Simulation summary

We ran r²SCAN+rVV10 on polar Pca2₁ HfO2 containing Be on 3.12% of cation sites together with compensating O-site vacancies on 1.56% of O sites ((001) thin film under 0% biaxial strain, one quasirandom Hf31BeO63 supercell) (remark: not checked against measurements) and found that its mean static relative permittivity at constant strain is 20.9, its out-of-plane static dielectric constant at fixed strain is 21.8, its mean electronic dielectric constant is 4.65, its static k value along the long a-axis at fixed strain is 18.4, its low-frequency dielectric constant along [010], clamped cell is 22.6 and its polar-axis (c) static dielectric constant, strain-clamped is 21.8.
We ran r²SCAN+rVV10 on polar Pca2₁ ZrO2 containing Ni on 9.38% of cation sites together with compensating O-site vacancies on 4.69% of O sites (stress-free, Zr29Ni3O61 SQS supercell, one configuration) and found that its mean static relative permittivity at constant strain is 29.9, its static k value along the long a-axis at fixed strain is 21.8, its low-frequency dielectric constant along [010], clamped cell is 26.0 and its polar-axis (c) static dielectric constant, strain-clamped is 41.8.
When polar Pca2₁ ZrO2 containing Sr on 6.25% of cation sites together with compensating O-site vacancies on 3.12% of O sites ((001) thin film under 0% biaxial strain, one quasirandom Zr30Sr2O62 supercell) is calculated with r²SCAN+rVV10 (remark: not checked against measurements), the mean static relative permittivity at constant strain is 25.5, the out-of-plane static dielectric constant at fixed strain is 28.8, the mean electronic dielectric constant is 4.92, the static k value along the long a-axis at fixed strain is 22.2, the low-frequency dielectric constant along [010], clamped cell is 25.6 and the polar-axis (c) static dielectric constant, strain-clamped is 28.8.
We ran DFT (r2SCAN) on polar Pca2₁ Hf0.5Zr0.5O2 containing La on 6.25% of cation sites together with compensating O-site vacancies on 1.56% of O sites ((111) thin film under +2% biaxial strain, one quasirandom Hf15Zr15La2O63 supercell) (remark: not checked against measurements) and found that its mean static relative permittivity at constant strain is 29.0, its out-of-plane static dielectric constant at fixed strain is 27.0, its mean electronic dielectric constant is 4.82, its static k value along the long a-axis at fixed strain is 23.0, its low-frequency dielectric constant along [010], clamped cell is 29.7 and its polar-axis (c) static dielectric constant, strain-clamped is 34.2.
We ran DFT (r2SCAN) on O-deficient, Gd-doped monoclinic HfO2 (P21/c), 12.5% of cation sites holding Gd and 3.12% of O sites empty for charge neutrality (epitaxially strained to the (001) plane of the polar phase at +2% biaxial strain, in its own lowest-energy orientation, single Hf28Gd4O62 SQS) (remark: not checked against measurements) and found that its mean static relative permittivity at constant strain is 17.9, its εzz(0) at fixed strain, z along the film normal, long and twofold axes perpendicular to z is 19.9, its mean electronic dielectric constant is 4.44, its smallest eigenvalue of the static εr tensor at zero strain change is 15.6, its intermediate principal static dielectric constant at constant strain is 18.1 and its maximum principal value of the clamped static dielectric tensor (constant strain) is 19.9.
We ran hybrid DFT (HSE06) on polar Pca2₁ HfO2 containing Cr on 18.8% of cation sites together with compensating O-site vacancies on 4.69% of O sites (stress-free, Hf26Cr6O61 SQS supercell, one configuration) and found that its mean static relative permittivity at constant strain is 20.9, its static k value along the long a-axis at fixed strain is 18.6, its low-frequency dielectric constant along [010], clamped cell is 20.7 and its polar-axis (c) static dielectric constant, strain-clamped is 23.3.
We ran r²SCAN+rVV10 with PBEsol's Born charges and ε∞ on an anatase-phase TiO2/HfO2 superlattice with (001) interfaces (3 and 1 cation planes in turn, stress-free, space group C2, the ideal anatase cell's axes a ≤ b, single domain at 0 K and fixed strain) (remark: this method missed its lab check; functionals disagree on whether it's polar; the cell is polar, so this may be a frozen ferroelectric's response; its symmetry isn't settled) and found that its average static permittivity ⟨εs⟩ is 50.4, its out-of-plane static relative permittivity is 22.4, its static κ along the a axis is 64.4, its εb(0) is 64.4 and its static dielectric constant along c is 22.5.
We ran hybrid DFT (HSE06) on monoclinic (P21/c) HfO2 with Ca on 9.38% of the cation sites and compensating vacancies on 4.69% of the O sites (stress-free, one quasi-random Hf29Ca3O61 cell) and found that its mean static relative permittivity at constant strain is 16.4, its smallest eigenvalue of the static εr tensor at zero strain change is 14.7, its intermediate principal static dielectric constant at constant strain is 16.9 and its maximum principal value of the clamped static dielectric tensor (constant strain) is 17.6.
When P42/nmc-phase Hf0.5Zr0.5O2 with 1.56% O-site vacancies left uncompensated (epitaxially strained to the (001) plane of the polar phase at -2% biaxial strain, in its own lowest-energy orientation, single Hf16Zr16O63 SQS) is calculated with DFT (r2SCAN) (remark: the same calculation in r2SCAN+rVV10 missed its lab check; functionals disagree widely), the mean static relative permittivity at constant strain is 74.6, the through-thickness static dielectric constant κ at constant strain, for a film with its fourfold axis along the normal is 17.5, the smallest eigenvalue of the static εr tensor at zero strain change is 17.5, the intermediate principal static dielectric constant at constant strain is 85.1 and the maximum principal value of the clamped static dielectric tensor (constant strain) is 121.3.
When Ga-doped, O-deficient tetragonal Hf0.5Zr0.5O2 (P42/nmc) with Ga on 6.25% of cation sites and compensating vacancies on 1.56% of O sites (epitaxially strained to the (111) plane of the polar phase at -1% biaxial strain, in its own lowest-energy orientation, single Hf15Zr15Ga2O63 SQS) is calculated with DFT (PBEsol) (remark: the same calculation in r2SCAN+rVV10 missed its lab check; the tetragonal cell is distorted, and is tetragonal only on average), the mean static relative permittivity at constant strain is 38.2, the static ε^S33 in the film frame, fourfold axis at ~55° to the film normal is 41.0, the smallest eigenvalue of the static εr tensor at zero strain change is 20.2, the intermediate principal static dielectric constant at constant strain is 44.1 and the maximum principal value of the clamped static dielectric tensor (constant strain) is 50.2.
When TiO2 (rutile phase, 8-f.u. supercell, 7 Ti replaced with Ge) (one quasi-random cell, stress-free, space group Immm, the ideal rutile cell's axes a ≤ b, single domain at 0 K and fixed strain) is calculated with DFT (PBEsol) (remark: the same calculation in r2SCAN+rVV10 missed its lab check; undoped rutile TiO2 comes out much too soft), the average static permittivity ⟨εs⟩ is 19.7, the static κ along the a axis is 22.3, the εb(0) is 22.3 and the static dielectric constant along c is 14.6.
When (La, Ta) co-doped monoclinic ZrO2 (P21/c) with 6.25% La and 6.25% Ta on the cation sites (epitaxially strained to the (001) plane of the polar phase at 0% biaxial strain, in its own lowest-energy orientation, single Zr28La2Ta2O64 SQS) is calculated with DFT-LDA (remark: not checked against measurements), the mean static relative permittivity at constant strain is 20.6, the static ε^S33 in the film frame, long axis along the normal and twofold axis in the plane is 16.8, the mean electronic dielectric constant is 5.36, the smallest eigenvalue of the static εr tensor at zero strain change is 16.6, the intermediate principal static dielectric constant at constant strain is 21.9 and the maximum principal value of the clamped static dielectric tensor (constant strain) is 23.2.